compound	symmetry	system	theory	remark	²⁷Al isotropic hyperfine coupling constant [MHz]	b(²⁷Al) = (A∥ − A_iso)/2 [MHz]
alpha-Al2O3	R-3c	N on O's site next to Si on Al's site, charge -1, spin 1/2, about C1 symmetry, nucleus: Al with 6 O at 1.84 to 1.97 Å, 3.34 Å from the atom with the most spin	DD-PBE0 on HSE06 geometries	this charge is never the stable one; the isotropic part lacks core polarization	19.8	1.27